DFT results

Calculations on Pca2_1 Hf0.5Zr0.5O2:(Y,Ge) with 6.25% Y and 3.12% Ge on the cation sublattice and 1.56% charge-compensating V_O on the O sublattice (σ = 0, Zr15Hf14Y2GeO63 SQS (one configuration), monodomain, direction 1 = longest axis, direction 3 = +P defined from the fluorite structure) with DFT (PBEsol) (remark: not checked against measurements) yield a piezoelectric constant d31 of -3.4 pm/V, a piezoelectric constant d32 of -2.0 pm/V, a piezoelectric constant d15 of -2.5 pm/V and a piezoelectric constant d24 of 10.4 pm/V.